First-principles data

With PBE0-D3(BJ), we obtain for the gas-phase reaction BCl2(O2CH) → BHCl2 + CO2 (remark: not checked against measurements) a ΔH_rxn at 298 K of 63.1 kJ mol⁻¹ and a ΔS of reaction at T = 298 K and p = 1 bar of 132 J/(mol K).
With PW6B95-D3(BJ)//ωB97X-D3(BJ), we obtain for the gas-phase formation of GaClF2 and HF from GaF3 and HCl by protonolysis a ΔrH(298 K) of -34.4 kJ mol⁻¹.
With ωB97M-V//PBE0-D3(BJ), we obtain for the gas-phase reaction SiH2I2 → SiH2I + I (remark: not checked against measurements) a ΔrH(298 K) of 292.3 kJ mol⁻¹.
With ωB97M(2)//PBE0-D3(BJ), we obtain for the gas-phase reaction SiH2(NHtBu)2 → SiH2(NH2)(NHtBu) + Me2C=CH2 (remark: not checked against measurements) a ΔH_rxn at 298 K of 65.8 kJ mol⁻¹.
With r²SCAN-D4//PBE0-D3(BJ), we obtain for the gas-phase reaction Cu(Me-amd)2 + H2O → Cu(OH)(Me-amd) + HMe-amd (Me-amd: N,N'-dimethylacetamidinato) (remark: not checked against measurements) a ΔH_rxn at 298 K of 48.3 kJ mol⁻¹.
With r²SCAN-D4//ωB97X-D3(BJ), we obtain for the gas-phase abstraction Ru(EtCp)(dmpd) + H → Ru(CH3C(CH2)CHC(CH2)CH2)(EtCp) + H2 (dmpd: 2,4-dimethylpentadienyl) (remark: the same calculation in ωB97M-V missed its lab check on transition metals' reaction enthalpies) a ΔrH(298 K) of -48.8 kJ mol⁻¹.
With r²SCAN-D4//ωB97X-D3(BJ), we obtain for the gas-phase protolysis TiCl4 + (CH3)2NNH2 → Ti(CH3N(CH3)NH)Cl3 + HCl (remark: the same calculation in ωB97M-V missed its lab check on transition metals' reaction enthalpies) a ΔrH(298 K) of -3.1 kJ mol⁻¹.
Calculations on the gas-phase abstraction Ir(EtCp)(cod) + CH3 → Ir(cyclo[C(CHCH3)CHCHCHCH])(cod) + CH4 (cod: 1,5-cyclooctadiene) with PW6B95-D3(BJ)//ωB97X-D3(BJ) (remark: the same calculation in ωB97M-V missed its lab check on transition metals' reaction enthalpies) yield a ΔrH(298 K) of -73.8 kJ mol⁻¹.